[r²SCAN+rVV10 shifted to the HSE06 gap] triclinic C17H15BrN2O3 in P-1, No. 2: onset of direct absorption at 1 per μm = 4.63 eV, theoretical onset above band gap = 0.07 eV, onset of direct absorption at 10 per μm = 4.72 eV, direct absorption at 589 nm = 0.00 per μm, efficiency of an ideal solar cell 0.5 μm thick by direct absorption = 0.0 %
[r²SCAN+U] triclinic Mn2MgSb4O12 in P1, No. 1: bulk modulus = 100 GPa